Computed values

At the LDA level, CsNa₂H₃ [Immm] (remark: doubtful: it includes the strain energy of another functional's geometry) shows a heat of formation of -0.14 eV atom⁻¹. According to revPBE0, the Bi_{Hf} defect in HfPt₂S₆ [R3̄] (1 of 4 replaced) (remark: doubtful) has a calculated width of the largest electronic gap close to E_F of 1.252 eV, a calculated HOMO-LUMO energy gap ΔE_HL of 1.252 eV and a total magnetic moment per cell of 1 μB. At the HSE06 level, vanadium substituting for tungsten (site 1 of 4) in ordered WSe₁.₅Te₀.₅ [Pmm2] (1 of 8 replaced) shows a calculated width of the largest electronic gap close to E_F of 1.013 eV and a calculated HOMO-LUMO energy gap ΔE_HL of 0.000 eV. According to mBEEF, the Pt_{Ir} defect in Fe₃Ir [P4/mmm] (1 of 8 replaced) has an average DOS within approximately ±0.4 eV of the Fermi level of 0.547 states/eV per atom, a spin polarization near the Fermi level of -36.36 %, a total magnetic moment per cell of 75.68 μB and a largest local magnetic moment (spin contribution) of 3.021 μB.